Simulation summary

crystal; case; functional; shortest Ir-Ir bond distance [Å]; length of the longest iridium–iridium bond [Å]; shortest Ir–C_ads bond distance [Å]; maximum Ir–C bond distance to the adsorbate [Å]
clean Ir(111); "surface Ir atom (bonded to 9 Ir, and to 2 C of the adsorbate; level with the adsorbate-free surface's top heavy atom; one of 2 alike) beside intact adsorbed benzotriazole, adsorbed at a surface density of 0.98 × 10¹⁴ per cm²"; r²SCAN+rVV10; 2.62; 2.79; 2.27; 2.29